First-principles data

PBEsol predicts that Cd substituting for Au in CaPd2Au4 (I4/mmm) (1 in 16) has an average DOS within approximately ±0.4 eV of the Fermi level of 0.351 states/eV per atom. AM05 gives the P_N defect (4-fold site) in LaZrTaN3 (P21/m, no. 11) (substitution level 1/12) an average DOS within approximately ±0.4 eV of the Fermi level of 0.329 states/eV per atom. r2SCAN predicts that PtAuAgZn (P4mm, no. 99) has an average DOS within approximately ±0.4 eV of the Fermi level of 0.270 states/eV per atom. BEEF-vdW gives a vanadium substitutional on titanium in Ti2ZnN MAX phase (substitution level 1/16) an average DOS within approximately ±0.4 eV of the Fermi level of 0.570 states/eV per atom. LDA predicts that SrRh3Zn2 (P6/mmm, no. 191) has an average DOS within approximately ±0.4 eV of the Fermi level of 1.084 states/eV per atom. PBEsol predicts that the Al_Si defect in CaFe2Si2 (I4/mmm, no. 139) (substitution level 1/10) has an average DOS within approximately ±0.4 eV of the Fermi level of 0.882 states/eV per atom, a spin polarisation near the Fermi level of -42.05 %, a total spin magnetic moment of the cell of 8.143 μB and a largest on-site spin moment of 1.047 μB. PBEsol gives YPd4Al3 (R-3m, no. 166) an average DOS within approximately ±0.4 eV of the Fermi level of 0.415 states/eV per atom. MS-B86bl gives the Mo_W defect in HfWTi2O8 (P-4m2, no. 115) (substitution level 1/4) an average DOS within approximately ±0.4 eV of the Fermi level of 0.187 states/eV per atom. r2SCAN predicts that BaPtSnGe2 (I4mm) has an average DOS within approximately ±0.4 eV of the Fermi level of 0.349 states/eV per atom. PBEsol gives Zr2PbC (P63/mmc, no. 194) an average DOS within approximately ±0.4 eV of the Fermi level of 0.423 states/eV per atom. optB86b-vdW predicts that Cr substituting for V in V2AlC MAX phase (P63/mmc) (1 in 16) has an average DOS within approximately ±0.4 eV of the Fermi level of 0.579 states/eV per atom. HSE12s gives B2 PdCu (Pm-3m, no. 221) (remark: doubtful: the average over energy may be far from the value at the Fermi level itself, and can even change the other way) an average DOS within approximately ±0.4 eV of the Fermi level of 0.284 states/eV per atom.